{"compound": "the gas-phase dissociative ionization e⁻ + GaMe3(OMe2) → GaMe3 + Me2O⁺ + 2 e⁻", "method": "B2GP-PLYP-D3(BJ)//ωB97X-D3(BJ)", "remark": "not checked against measurements", "thermochemical threshold energy at 0 K [eV]": 10.39}
{"compound": "the gas-phase ion-pair formation e⁻ + Nb(NtBu)H3 → Nb(NtBu)H2⁺ (rearranged) + H⁻ + e⁻", "method": "B2GP-PLYP-D3(BJ)//ωB97X-D3(BJ)", "remark": "not checked against measurements; a ground state's spin is unsure", "thermochemical threshold energy at 0 K [eV]": 9.71}
{"compound": "gas-phase ion-pair formation e⁻ + MnMe(CO)2 → Mn(CO)2⁺ + CH3⁻ + e⁻", "method": "ωB97M-V//ωB97X-D3(BJ)", "remark": "not checked against measurements", "thermochemical threshold energy at 0 K [eV]": 8.55}
{"compound": "the gas-phase dissociative ionization e⁻ + CH2FCHF2 → CHF2CHF + H⁺ + 2 e⁻", "system": "parent molecule: 1,1,2-trifluoroethane", "method": "B2GP-PLYP-D3(BJ)//ωB97X-D3(BJ)", "remark": "this method's mean absolute error is over its lab check's limit", "thermochemical threshold energy at 0 K [eV]": 17.78}
{"compound": "SiH3O⁻ + SiH2 fragmentation channel in DEA to gaseous SiH2(OSiH3)", "method": "B2GP-PLYP-D3(BJ)//ωB97X-D3(BJ)", "remark": "not checked against measurements", "thermochemical threshold energy at 0 K [eV]": 1.41}
{"compound": "gas-phase dissociative ionization e⁻ + SiH3(CH2SiMe3) → SiH3⁺ + CH2SiMe3 + 2 e⁻", "method": "CCSD(T)//ωB97X-D3(BJ)", "remark": "not checked against measurements", "thermochemical threshold energy at 0 K [eV]": 11.84}
{"compound": "dissociative electron ionisation of an isolated MoOClBr molecule giving neutral MoOBr, Cl⁺ and 2 outgoing electrons", "method": "B2GP-PLYP-D3(BJ)//ωB97X-D3(BJ)", "remark": "not checked against measurements", "thermochemical threshold energy at 0 K [eV]": 17.35}
{"compound": "gas-phase dissociative ionization e⁻ + V(O)Me2 → VMe2⁺ (rearranged) + O + 2 e⁻", "method": "r2SCAN-D4//ωB97X-D3(BJ)", "remark": "not checked against measurements", "thermochemical threshold energy at 0 K [eV]": 13.56}
{"compound": "dissociative ionization of gaseous ZnI by electron impact to form Zn⁺ + I + 2 e⁻", "method": "r2SCAN-D4//ωB97X-D3(BJ)", "remark": "not checked against measurements", "thermochemical threshold energy at 0 K [eV]": 10.72}
{"compound": "gas-phase dissociative electron attachment e⁻ + Co(MeCp)2 → Co(MeCp)⁻ + MeCp", "method": "r2SCAN-D4//ωB97X-D3(BJ)", "remark": "not checked against measurements", "thermochemical threshold energy at 0 K [eV]": 3.07}
{"compound": "gas-phase dissociative electron attachment e⁻ + SiCl3(OPh) → SiCl2(OPh)⁻ + Cl", "method": "B2GP-PLYP-D3(BJ)//ωB97X-D3(BJ)", "remark": "not checked against measurements", "thermochemical threshold energy at 0 K [eV]": 2.02}
{"compound": "the gas-phase ion-pair formation e⁻ + In(SiH3) → In⁺ + SiH3⁻ + e⁻", "method": "r2SCAN-D4//ωB97X-D3(BJ)", "remark": "not checked against measurements", "thermochemical threshold energy at 0 K [eV]": 6.56}
{"compound": "gas-phase dissociative ionization e⁻ + GeCl3(StBu) → GeCl2(StBu)⁺ + Cl + 2 e⁻", "method": "PBE0-D3(BJ)//ωB97X-D3(BJ)", "remark": "not checked against measurements", "thermochemical threshold energy at 0 K [eV]": 11.06}
{"compound": "gas-phase dissociative electron attachment e⁻ + Hf(NMe2)(OEt) → Hf(NMe2) + OEt⁻", "method": "B2GP-PLYP-D3(BJ)//ωB97X-D3(BJ)", "remark": "not checked against measurements", "thermochemical threshold energy at 0 K [eV]": 3.66}
{"compound": "TiF4⁺ + NH3 + 2e⁻ channel in electron ionization of gas-phase TiF4(NH3)", "method": "B2GP-PLYP-D3(BJ)//ωB97X-D3(BJ)", "remark": "not checked against measurements", "thermochemical threshold energy at 0 K [eV]": 15.17}
{"compound": "the gas-phase dissociative electron attachment e⁻ + GaMe(OMe)2 → GaMe(OMe)⁻ + OCH3", "method": "ωB97M-V//ωB97X-D3(BJ)", "remark": "not checked against measurements", "thermochemical threshold energy at 0 K [eV]": 2.33}
{"compound": "dissociative electron capture by gaseous SF4Cl to give SF3Cl⁻ and atomic fluorine", "method": "r2SCAN-D4//ωB97X-D3(BJ)", "remark": "not checked against measurements", "thermochemical threshold energy at 0 K [eV]": -0.35}
{"compound": "dissociative electron capture by gaseous CuCl(NH3) to give Cu(NH3)⁻ and atomic chlorine", "method": "PBE0-D3(BJ)//ωB97X-D3(BJ)", "remark": "not checked against measurements", "thermochemical threshold energy at 0 K [eV]": 4.53}
{"compound": "gas-phase dissociative electron attachment e⁻ + RuMeF → RuF⁻ + CH3", "method": "PBE0-D3(BJ)//ωB97X-D3(BJ)", "remark": "not checked against measurements", "thermochemical threshold energy at 0 K [eV]": 1.28}
{"compound": "the gas-phase dissociative ionization e⁻ + SiH2(CF3) → SiH2 + CF3⁺ + 2 e⁻", "method": "PBE0-D3(BJ)//ωB97X-D3(BJ)", "remark": "not checked against measurements", "thermochemical threshold energy at 0 K [eV]": 11.77}
{"compound": "dissociative electron ionisation of an isolated WO2F2 molecule giving neutral WOF2, O⁺ and 2 outgoing electrons", "method": "CCSD(T)//ωB97X-D3(BJ)", "remark": "not checked against measurements", "thermochemical threshold energy at 0 K [eV]": 20.53}
{"compound": "gas-phase dissociative ionization e⁻ + PH2(NMe2) → PH2⁺ + NMe2 + 2 e⁻", "method": "ωB97M-V//ωB97X-D3(BJ)", "remark": "not checked against measurements", "thermochemical threshold energy at 0 K [eV]": 12.51}
{"compound": "gas-phase dissociative ionization e⁻ + SnMe2Br2 → SnMe2Br + Br⁺ + 2 e⁻", "method": "B2GP-PLYP-D3(BJ)//ωB97X-D3(BJ)", "remark": "not checked against measurements", "thermochemical threshold energy at 0 K [eV]": 15.14}
{"compound": "gas-phase dissociative ionization e⁻ + Ni(PMe3) → Ni⁺ + PMe3 + 2 e⁻", "method": "r2SCAN-D4//ωB97X-D3(BJ)", "remark": "not checked against measurements; a ground state's spin is unsure", "thermochemical threshold energy at 0 K [eV]": 9.86}